First-principles data

According to SevenNet-l3i5 (machine-learned potential), neutral O_i in cristobalite-type germania (P4_12_12) (24-atom cell, O-rich growth conditions) has a defect formation enthalpy ΔH_f of 1.9 eV.

According to r2SCAN, neutral Ga_Al in PdGa4Al (I4/mcm) (24-atom cell, chemical potentials of the pure elements) has a defect formation enthalpy ΔH_f of 0.2 eV.

According to r2SCAN, neutral Vac_Ga (site 2 of 5) in Ga5Al2As2Sb5 (P1) (28-atom cell, chemical potentials of the pure elements) has a defect formation enthalpy ΔH_f of 3.0 eV.

According to HSE06, a neutral Nb vacancy (site 1 of 5) in Nb5MoC3N3 (P3m1) (48-atom cell, from the pure elements) (remark: doubtful: it includes the strain energy of another functional's geometry) has a defect formation enthalpy ΔH_f of 3.5 eV.

At the PBEsol level, neutral In_P (next to 4 Ga) in InGa3P3Sb (Pm) (32-atom cell, chemical potentials of the pure elements) shows a defect formation enthalpy ΔH_f of 1.7 eV.

According to PET-OMat-S (machine-learned potential), neutral Vac_Te (site 3 of 3) in BeHg6Te7 (R3) (28-atom cell, chemical potentials of the pure elements) has a defect formation enthalpy ΔH_f of 1.2 eV.

According to r2SCAN, neutral Vac_Ca in CaAg2 (Imma) (24-atom cell, Ag-rich growth conditions) has a defect formation enthalpy ΔH_f of 1.6 eV.

According to LDA, neutral Ga_i in InGa4AsSb4 (R3m) (30-atom cell, chemical potentials of the pure elements) (remark: doubtful: it includes the strain energy of another functional's geometry) has a defect formation enthalpy ΔH_f of 1.4 eV.

According to HSE06, neutral Vac_Pt (next to 2 Mg, 8 Pt and 2 Sn) in MgPt6Sn (P4/mmm) (32-atom cell, chemical potentials of the pure elements) (remark: doubtful: it includes the strain energy of another functional's geometry) has a defect formation enthalpy ΔH_f of 1.5 eV.

According to PBEsol, neutral C_Si (site 4 of 5) in Ge2Si5C (P3m1) (32-atom cell, chemical potentials of the pure elements) has a defect formation enthalpy ΔH_f of 1.2 eV.

At the MS-B86bl level, neutral Vac_Au (next to 6 Au, 4 Cu and 2 Ga) in Au6Cu3Ga2 (P-1) (33-atom cell, chemical potentials of the pure elements) (remark: doubtful: it includes the strain energy of another functional's geometry) shows a defect formation enthalpy ΔH_f of 0.6 eV.

According to PET-MAD-S 1.6 (machine-learned potential), a neutral Zn interstitial in LaZnSi (P63/mmc) (24-atom cell, from the pure elements) has a defect formation enthalpy ΔH_f of 1.4 eV.

At the PBEsol level, neutral Mg_Sr in SrMgAgAl2 (Imm2) (25-atom cell, chemical potentials of the pure elements) shows a defect formation enthalpy ΔH_f of 1.6 eV.

According to vdW-DF3-opt2, a neutral S vacancy (site 2 of 3) in NbW2S3Te3 (Cm) (27-atom cell, from the pure elements) (remark: doubtful: it includes the strain energy of another functional's geometry) has a defect formation enthalpy ΔH_f of 3.3 eV.

At the HSE06 level, neutral Sn_Rh in LaIrRhSnP (P4/nmm) (30-atom cell, chemical potentials of the pure elements) (remark: doubtful: it includes the strain energy of another functional's geometry) shows a defect formation enthalpy ΔH_f of 3.0 eV.

At the r2SCAN level, neutral Se_Pb (next to 3 S and 3 Te) in Pb8S3SeTe4 (R-3m) (32-atom cell, chemical potentials of the pure elements) shows a defect formation enthalpy ΔH_f of 2.2 eV.

According to r²SCAN+SOC, neutral Mo_Ta (site 2 of 4) in Ta7Mo (P2/m) (32-atom cell, Ta-rich growth conditions) (remark: doubtful: it includes the strain energy of another functional's geometry) has a defect formation enthalpy ΔH_f of 0.0 eV.

According to r2SCAN, a neutral Hf vacancy in Sc2HfN3 (P-3m1) (24-atom cell, from the pure elements) has a defect formation enthalpy ΔH_f of 5.1 eV.

According to HSE06, neutral Si_Ni in La2NiCuSi4 (Amm2) (32-atom cell, chemical potentials of the pure elements) (remark: doubtful: it includes the strain energy of another functional's geometry) has a defect formation enthalpy ΔH_f of 1.6 eV.

According to PBEsol, neutral Cs_Tl in CsTlBr2 (R-3m) (28-atom cell, chemical potentials of the pure elements) has a defect formation enthalpy ΔH_f of -2.0 eV.

At the PBEsol level, neutral Vac_Ta in TaNi6Zn (P4/mmm) (32-atom cell, chemical potentials of the pure elements) shows a defect formation enthalpy ΔH_f of 4.4 eV.

At the PET-OMat-S (machine-learned potential) level, neutral Vac_Al (next to 2 Al, 2 Cu, 4 Pt and 2 Ti) in TiPt2CuAl2 (P2/m) (36-atom cell, chemical potentials of the pure elements) shows a defect formation enthalpy ΔH_f of 1.9 eV.

According to vdW-DF3-opt1, neutral Vac_Si (site 3 of 4) in SnGeSi4 (P-3m1) (36-atom cell, chemical potentials of the pure elements) (remark: doubtful: it includes the strain energy of another functional's geometry) has a defect formation enthalpy ΔH_f of 2.8 eV.

According to r²SCAN+rVV10, neutral Vac_Ta in TaNi3 (P6_3/mmc) (24-atom cell, Ni-rich growth conditions) has a defect formation enthalpy ΔH_f of 1.6 eV.

At the PBEsol level, neutral H_i in YInAl2N4 (I-4) (40-atom cell, chemical potentials of the pure elements) shows a defect formation enthalpy ΔH_f of 1.1 eV.

According to r2SCAN, neutral Vac_C in Ti3TaC (C2/m) (30-atom cell, chemical potentials of the pure elements) has a defect formation enthalpy ΔH_f of 2.4 eV.

According to PBEsol, neutral Vac_S (site 4 of 4) in Mg2Zn3S4Se (Imm2) (30-atom cell, chemical potentials of the pure elements) has a defect formation enthalpy ΔH_f of 3.7 eV.

According to r2SCAN, neutral Ta_Ti (site 1 of 2) in Ti5TaSb2 (P-4m2) (32-atom cell, chemical potentials of the pure elements) has a defect formation enthalpy ΔH_f of 0.5 eV.

At the PET-MAD-S 1.6 (machine-learned potential) level, neutral Vac_Na in NaTl3Br4 (Cmmm) (32-atom cell, chemical potentials of the pure elements) shows a defect formation enthalpy ΔH_f of 3.0 eV.

According to optB88-vdW, neutral Vac_Ga (site 1 of 6) in InGa3TeSe3 (P1) (32-atom cell, chemical potentials of the pure elements) (remark: doubtful: it includes the strain energy of another functional's geometry) has a defect formation enthalpy ΔH_f of 1.7 eV.

According to PBEsol, neutral Ba_i in BaZnIn6 (P4/mmm) (32-atom cell, chemical potentials of the pure elements) has a defect formation enthalpy ΔH_f of 1.3 eV.

At the PBEsol level, neutral Ne_i in Cs2V5O13 (I4mm) (40-atom cell, chemical potentials of the pure elements) shows a defect formation enthalpy ΔH_f of 0.0 eV.